Computed values

## HgBe4Te5 (mercury beryllium telluride) (space group No. 119)
r²SCAN results
volume: 24.9 Å³/atom

## AlCr3O6 (space group R-3)
r²SCAN results
volume: 9.6 Å³/atom

## intermetallic Lu3Pd2 (space group No. 139)
r²SCAN+rVV10 results
volume: 21.9 Å³/atom

## SrMgSbI (space group No. 156)
r²SCAN results
volume: 36.9 Å³/atom